First-principles data

a free-standing (10-10) film of 10 cation layers cut from α (corundum, R-3c) Ga2O3, indexed on a 5.0 × 5.0 × 13.4 Å cell, with 3 HF taken up on each face per 67 Å² cell
functional: r2SCAN+rVV10
remark: not checked against measurements
mean bond length of F bound to 1 cation (at the surface): 1.81 Å
mean Bader charge of F bound to 1 cation (at the surface): -0.75 e
mean bond length of F bound to 2 cations (at the surface): 1.97 Å
mean Bader charge of F bound to 2 cations (at the surface): -0.76 e
mean bond length of O bound to 2 cations (at the surface): 1.83 Å
mean Bader charge of O bound to 2 cations (at the surface): -1.23 e